DFT results

crystal & symmetry & system & method & remark & result \\
\hline
LaPtGa & Pnma & after r2SCAN structural relaxation, unit cell with b < a < c & r2SCAN + SOC + Boltzmann transport with a constant relaxation time & the same calculation in r2SCAN missed its lab check on Hall coefficients for a constant mean free path; the mean Hall coefficient's sign depends on the scattering that is assumed & ordinary low-field Hall coefficient R$_H$ for B ∥ a at 295 K (negative for electrons) 5.87 ×10⁻¹⁰ m³/C; ordinary low-field Hall coefficient R$_H$ for B ∥ b at 295 K (negative for electrons) -1.22 ×10⁻¹⁰ m³/C; weak-field ordinary Hall constant at 295 K for a c-axis field (positive if hole-like) 5.42 ×10⁻¹⁰ m³/C; low-field ordinary Hall constant at 295 K, averaged over field directions (positive if hole-like) 3.36 ×10⁻¹⁰ m³/C \\
isolated system of one neutral silicon atom and one neutral hafnium atom & - & different orbitals for different spins, lowest state found & scalar-relativistic r2SCAN & - & number of excess majority-spin electrons at a distance of 0.6 Å 2; number of excess majority-spin electrons at a distance of 0.7 Å 2; number of excess majority-spin electrons at a distance of 0.8 Å 2; number of excess majority-spin electrons at a distance of 0.9 Å 2; number of excess majority-spin electrons at a distance of 1 Å 2; number of excess majority-spin electrons at a distance of 1.1 Å 2 \\
anatase-type TiO$_2$ containing 2 interstitial H and 2 Ti-site Ga for every 8 formula units & - & energetically most favorable arrangement found, stress-free cell (P21), referred to ideal anatase axes with a ≤ b, mechanically clamped single-domain response at 0 K & r2SCAN+rVV10 with PBEsol's Born charges and ε∞ & this method missed its lab check & average static dielectric constant 35.9; zero-frequency relative permittivity along a 44.7; static dielectric constant along b 44.7; total (ionic + electronic) dielectric constant in the c direction 18.2 \\
the gas-phase ion-pair formation e⁻ + BCl3(AsH3) → BCl2(AsH3)⁺ + Cl⁻ + e⁻ & - & - & r2SCAN-D4//ωB97X-D3(BJ) & not checked against measurements & thermodynamic energy threshold E$_{thr}$ at 0 K 7.01 eV \\
gas-phase reaction Ag(NEt2) → AgH + EtN=CHMe & - & - & PBE0-D3(BJ) & - & absolute wavenumber of the transition state's imaginary normal mode 1033 cm⁻¹; C-H distance of the breaking bond at the TS 1.474 angstrom; Ag-N distance of the breaking bond at the TS 2.349 angstrom; length of the incipient Ag-H bond at the first-order saddle point 1.855 angstrom \\
W & Im-3m & in shear on (123) along [-1-11], other stresses relaxed & r2SCAN & this method missed its lab check & theoretical shear strength at the first true-stress peak 18.9 GPa; τ$_{ideal}$/G 0.109 \\
P42/nmc tetragonal ZrO$_2$ containing 3.12% strontium and 3.12% tungsten on the metal sites & - & fully relaxed, single Zr$_{30}$SrWO$_{64}$ SQS & r2SCAN+rVV10 & this method missed its lab check; functionals disagree widely & tr(ε^S)/3 (static, relative) 44.5; smallest principal value of ε$_r$^S (static) 20.5; intermediate principal component of the static permittivity tensor (clamped) 53.8; ε$_{max}$^S (static, largest principal value) 59.3 \\
glassy InGaZnO$_4$ & - & O atom (bonded to 1 In, 1 Ga and 1 Zn; 2.80 Å from the defect) at an O vacancy (charge 0; the missing O was bonded to 1 In, 1 Ga and 2 Zn; nearest metals In at 1.7 Å, Zn at 1.9 Å, Zn at 2.1 Å, Ga at 2.6 Å and In at 3.3 Å) & r2SCAN & not checked against measurements; a learned potential made the glass; with the core hole its sign may differ & O 1s binding energy shift without final-state effects, relative to the O average in the defect-free film 0.23 eV; initial-state oxygen 1s core-electron binding energy minus that of the same atom without the defect 0.23 eV \\
3C-GaP & - & interstitial P, charge 0, spin 1/2, about Cs symmetry, nucleus: Ga with 4 P at 2.36 to 2.37 Å, 5.42 Å from the atom with the most spin, mean of 2 alike & DD-PBE0 on HSE06 geometries & the isotropic part lacks core polarization & Fermi contact term for ⁶⁹Ga 24.8 MHz; Ga-69 dipolar hyperfine constant A$_{dip}$ (A∥ = A$_{iso}$ + 2A_dip) 3.02 MHz \\
CNH$_2$ adsorbed on the Hf/N-terminated HfN(100) surface & - & - & r2SCAN+rVV10//rev-vdW-DF2 & the same calculation in rev-vdW-DF2 missed its lab check; the program warned about an electronic state & formation energy E$_f$ with respect to gaseous CH$_4$, NH$_3$ and H$_2$ 2.40 eV \\
amorphous 4:1:1 indium-gallium-zinc oxide & - & O atom (bonded to 2 In and 1 Ga; 3.91 Å from the defect) at an O vacancy holding two H (charge +2; as one H on metal and a hydroxyl; the missing O was bonded to 4 In; nearest metals In at 2.1 Å, In at 2.2 Å, In at 2.3 Å, In at 2.7 Å and In at 3.6 Å) & r2SCAN & such values missed their lab check; a learned potential made the glass; includes a lasting rearrangement of the glass & C_Q (e²qQ/h) of ¹⁷O 3.73 MHz; electric-field-gradient (EFG) asymmetry η 0.53 \\
isolated system of one neutral chlorine atom and one neutral thallium atom & - & lowest-lying state found, central collision (b = 0), energy in the centre-of-mass frame & scalar-relativistic MP2 & not checked against measurements; lacks spin-orbit coupling, which matters here & closest-approach distance at 1 eV 1.823 angstrom; closest-approach distance at 3 eV 1.755 angstrom; closest-approach distance at 10 eV 1.603 angstrom; closest-approach distance at 30 eV 1.388 angstrom; closest-approach distance at 100 eV 1.105 angstrom \\
amorphous-state AlOF & - & ligand transfer F* + BCl3 → Cl* + BFCl2, which hands Cl to a top Al atom (originally bonded to 4 F and 2 O), in-plane supercell area: 1.39 nm2 & rev-vdW-DF2//r2SCAN+rVV10 & not checked against measurements; one site of one small amorphous model; the starting site has a lower form & ΔE$_{ads}$ before reaction (negative if bound) -0.34 eV; overall reaction energy, separated reactants to separated products -0.23 eV; final-state energy before desorption, relative to the separated reactants -0.75 eV; E$_{des}$ of the gaseous product 0.51 eV \\
Si(100)-(2×1), with one OH and one H on each dimer, and every OH on the same side of the row & - & surface O atom (bonded to 2 Si; 1.4 Å below the adsorbate-free surface's top heavy atom) beside reacted H2O2 (split into 2 × OH (on Si)), coverage 0.85 per nm² & r2SCAN on r2SCAN+rVV10 geometries & other products may be lower & ground-state QTAIM charge of O -1.63 e; Bader charge on O in the core-hole state, including the charge of the hole -0.96 e \\
SrF2(111) & - & ligand transfer F* + Al(CH3)3 → CH3* + AlF(CH3)2, which hands CH3 to a top Sr atom (originally bonded to 7 F), 1.29 nm² cell & rev-vdW-DF2//r2SCAN+rVV10 & not checked against measurements; the ligand ends on another atom & overall reaction energy, separated reactants to separated products 1.05 eV \\
Ti_Hf in the TiN(001)/m-HfO$_2$(010)/TiN(001) stack & - & 3.3 angstrom from the electrode's outer atomic plane at interface no. 1, inside monoclinic HfO$_2$, bonding partners 7 O, 9.4×10¹³ per square centimetre & r2SCAN & one site in one model; includes another atom's leaving its site & Bader electrons gained by the electrode from the defect -0.14; d(Ti–O), shortest bond of the Ti atom 1.79 angstrom; charge state of the Ti atom by Bader charge partitioning 2.26 e \\
amorphous In-Ga oxide (In:Ga = 3:1) & - & O atom (bonded to 3 In at 2.04 to 2.25 Å), defect-free, quenched sample 4 & r2SCAN & such values missed their lab check; a learned potential made the glass & C_Q (e²qQ/h) of ¹⁷O 5.57 MHz; electric-field-gradient (EFG) asymmetry η 0.12 \\
Ru & P6$_3$/mmc & S replacing Ru at the peak of the γ-surface path for a 1/3[$\bar{1}$2$\bar{1}$0] displacement on (10$\bar{1}$0) & r2SCAN & - & Q$_{Bader}$(S), site nearest the fault plane -0.58 e; distance between sulfur and its closest atom, for S on the site nearest the fault plane 2.445 angstrom; QTAIM charge of S at a site remote from the fault -0.56 e; distance between S and its closest neighboring atom, far from the fault 2.358 angstrom; relaxation volume far from the fault 1.5 Å³ \\
gas-phase dissociative electron attachment e⁻ + CuF(dmap) → CuF⁻ + dmap & - & dmap: 1-dimethylamino-2-propoxo & B2GP-PLYP-D3(BJ)//ωB97X-D3(BJ) & not checked against measurements & thermodynamic energy threshold E$_{thr}$ at 0 K 1.83 eV \\
otherwise H-covered 4H-SiC(0001) with bilayer steps & - & reaction SiCl4(g) → SiCl3* + Cl* (dissociative adsorption; SiCl3 goes to the C atom and Cl to the Si atom) at an atom of a step's edge and the lower terrace's nearest (bare C and bare Si), 2.62 nm² cell & r2SCAN+rVV10 & not checked against measurements & adsorption energy of the reactant before it reacts (negative values mean binding) -0.36 eV; ΔE$_{rxn}$ from the separated reactants to the product -2.26 eV \\
Cu$_2$Al$_3$ & P$\bar{3}$m1 & vacant Cu site & r2SCAN & this method missed its lab check on diffusion in compounds & E$_f$,eff (300 °C, stoichiometric composition) 0.28 eV \\
hydroxylated bixbyite-type In$_2$O$_3$(111) (3.4 bridging OH nm⁻²) & - & band of the bend of OH bonded to three In (the lower in wavenumber of 2 such; one mode per cell) at the reacting site after the step O-H* + MoO2Cl2 → O-MoO2Cl* + HCl, slab model with a cell area of 1.8 nm² & r2SCAN+rVV10 & such values missed their lab check in r2SCAN+rVV10; the product may have lower forms & wave number (harmonic) 573 cm⁻¹; harmonic wavenumber after deuteration (H → D) 442 cm⁻¹ \\
pseudomorphic Fe on Ta(110) & - & - & RPBE & the same calculation in r2SCAN+rVV10 missed its lab check on wetting & ΔE per atom for adding monolayer 1 from unstrained bulk metal (< 0 for wetting) 0.03 eV; energy per atom to add ML 2, referenced to strain-free bulk metal 0.16 eV; energy per atom to add ML 3, referenced to strain-free bulk metal 0.35 eV; Δγ for the first monolayer, bulk-metal reference 0.06 J/m^2; binding energy per atom of the first monolayer relative to free atoms (positive = bound) 4.24 eV; energy per atom to bury the first monolayer beneath the top substrate layer 0.20 eV \\
Ru$_2$Al$_3$ & I4/mmm & randomly distributed Al vacancies, c = 6.0/100 per lattice site, or 10% relative to Al sites only & PBEsol & - & N(E$_F$) 0.51 states/(eV atom) \\
reaction Cu(Me-amd)* → Cu(CH3NC(CH3)NCH2)* + H* on Al-terminated θ-CuAl2(001) & - & Me-amd: N,N'-dimethylacetamidinate & harmonic transition-state theory on RPBE//rev-vdW-DF2 & the surface itself rearranges & log10(k$_f$/s⁻¹) at 200 °C -1.1; log10(k$_f$/s⁻¹) at 300 °C 1.0; log10(k$_f$/s⁻¹) at 400 °C 2.5; log10 of the backward rate constant in site⁻¹ s⁻¹ at 300 °C and unit coverages 2.2; log10 of the reactive sticking probability at 300 °C 0.0 \\
Lu-doped wurtzite AlN with Lu on 16.7% of cation sites & - & (0001) film, equibiaxial strain +2%, one SQS realization, cell contents Al$_{40}$Lu$_8$N$_{48}$ & r2SCAN+rVV10 & this method missed its lab check & ε$_∞$ perpendicular to c 4.67; ε$_∞$,∥ 4.84 \\
NbAl$_3$(211) & I4/mmm & outer planes as cut: Nb/Al/Al/Al at depths of 0.0/0.4/0.8/1.3 Å, axes: 3.8 × 3.8 × 8.6 Å & r2SCAN+rVV10//rev-vdW-DF2 & not checked against measurements & surface formation energy (at mid-range chemical potentials) 2.88 J/m^2 \\
process AlH$_2$(SiH$_3$)(g) + e⁻ → AlH(SiH$_3$)(g) + H⁺(g) + 2e⁻ & - & - & PBE0-D3(BJ)//ωB97X-D3(BJ) & not checked against measurements & thermodynamic energy threshold E$_{thr}$ at 0 K 16.93 eV \\
aqueous acid attack by H$_3$O⁺ on cluster-modeled SiCN (Si(OH)$_3$-NHCH$_3$) with hydrolytic Si-N bond rupture & - & 3 additional explicit water molecules, 1 M etchant, associative mechanism & ωB97M-V/SMD//B3LYP-D4 & this method missed its lab check & ΔE$_{elec}$ of the reactant complex vs. separated reactants -96.1 kJ mol⁻¹; electronic energy of the first saddle point (Si–O bond formation) measured from the separated reactants -92.0 kJ mol⁻¹; electronic energy of the adduct intermediate relative to the separated reactants -105.4 kJ mol⁻¹; electronic energy ΔE$_{el}$ of the second TS (H transfer with rupture of the Si–N bond) referenced to the infinitely separated reactants -53.2 kJ mol⁻¹; electronic energy of the post-reactive complex measured from the reactants at infinite separation -162.6 kJ mol⁻¹ \\
bare Mo(110) versus amorphous Si$_3$N$_4$ with 4.3 NH$_2$ and 4.3 NH per nm² & - & initial uptake of bis(acetylacetonato)dioxomolybdenum with no inhibitor, gas-phase precursor at a pressure of 10 Pa & transition-state theory on optB88-vdW//r2SCAN+rVV10 (no better than guessing on published processes) & r2SCAN+rVV10 missed its lab check on sticking probabilities; first steps on ideal surfaces, not a film's selectivity; one patch of a glass that a learned potential made; the slab has a lower form; this approach missed its lab check on selectivity; uptake on Mo(110) may be too high; uptake on Si3N4 may be too low & log10 of the uptake rate ratio of Mo(110) to Si$_3$N$_4$ at 150 °C 0.1; log10 of the uptake rate ratio of Mo(110) to Si$_3$N$_4$ at 250 °C 0.8; log10 of the uptake rate ratio of Mo(110) to Si$_3$N$_4$ at 350 °C 1.7 \\
Al$_{0.83}$Sc$_{0.17}$N with 16.7% cation-site Lu doping in the layered-hexagonal (h-BN-type) phase, layers held planar & - & fully relaxed, single Al$_{32}$Sc$_8$Lu$_8$N$_{48}$ SQS & HSE06 on r2SCAN+rVV10 geometries & not checked against measurements & energy relative to the wurtzite phase 126.5 meV per formula unit \\
reaction GaClBr$_2$(g) + e⁻ → GaClBr⁺(g) + Br(g) + 2e⁻ & - & - & B2GP-PLYP-D3(BJ)//ωB97X-D3(BJ) & not checked against measurements & thermodynamic energy threshold E$_{thr}$ at 0 K 11.45 eV \\